First-principles data

bixbyite In2O3 (Ia-3), Hf on In's site next to interstitial O, in its lowest form at each charge by HSE06 (remark: not checked against measurements) -> ΔE_form at ε_vol = -1.5% (hydrostatic), q = -1, EF at VBM 107 meV, ΔE_form at ε_vol = +1.5% (hydrostatic), q = -1, EF at VBM -104 meV, E_f(ε) − E_f(0) for charge state q = -1 with EF at the VBM, biaxial strain ε = -2% in the (001) plane, most favorable orientation 132 meV, E_f(ε) − E_f(0) for charge state q = -1 with EF at the VBM, biaxial strain ε = +2% in the (001) plane, most favorable orientation -163 meV, formation enthalpy change of the defect in charge state -1 with uniaxial loading along [110] to -1% strain, preferred orientation, Fermi energy at the valence-band edge -10 meV, formation enthalpy change of the defect in charge state -1 with uniaxial loading along [110] to +1% strain, preferred orientation, Fermi energy at the valence-band edge -55 meV
gallium monophosphide, gallium-site yttrium (YGa), lowest-energy structure taken separately for each charge by HSE06 (remark: not checked against measurements) -> change in defect formation energy at -1.5% volumetric strain under hydrostatic deformation, charge state 0 162 meV, change in defect formation energy at +1.5% volumetric strain under hydrostatic deformation, charge state 0 -158 meV, formation energy at -2% (001) biaxial strain relative to the unstrained crystal, q = 0 227 meV, formation energy at +2% (001) biaxial strain relative to the unstrained crystal, q = 0 -257 meV, formation energy relative to the unstrained crystal at -1% strain under [110] uniaxial stress, defect charge 0 56 meV, formation energy relative to the unstrained crystal at +1% strain under [110] uniaxial stress, defect charge 0 -63 meV
m-zirconium(IV) oxide, tantalum-hydrogen pair (Ta_Zr–H_i), lowest-energy structure taken separately for each charge by HSE06 (remark: not checked against measurements) -> change in defect formation energy at -1.5% volumetric strain under hydrostatic deformation, charge state 0 -53 meV, change in defect formation energy at +1.5% volumetric strain under hydrostatic deformation, charge state 0 55 meV, formation energy at -2% (001) biaxial strain relative to the unstrained crystal, q = 0 52 meV, formation energy at +2% (001) biaxial strain relative to the unstrained crystal, q = 0 -21 meV, formation energy relative to the unstrained crystal at -1% strain under [100] uniaxial stress, defect charge 0 -6 meV, formation energy relative to the unstrained crystal at +1% strain under [100] uniaxial stress, defect charge 0 4 meV
monoclinic HfO2 (P21/c), La on Hf's site next to S on O's site, in its lowest form at each charge by HSE06 (remark: not checked against measurements) -> ΔE_form at ε_vol = -1.5% (hydrostatic), q = -1, EF at VBM 317 meV, ΔE_form at ε_vol = +1.5% (hydrostatic), q = -1, EF at VBM -330 meV, change in defect formation energy at -2% biaxial strain in the (001) plane for charge state -1, with the Fermi level at the VBM 1170 meV, change in defect formation energy at +2% biaxial strain in the (001) plane for charge state -1, with the Fermi level at the VBM -1040 meV, change in defect formation energy at -1% strain under uniaxial stress along [100], charge state -1, Fermi level at the VBM 109 meV, change in defect formation energy at +1% strain under uniaxial stress along [100], charge state -1, Fermi level at the VBM -124 meV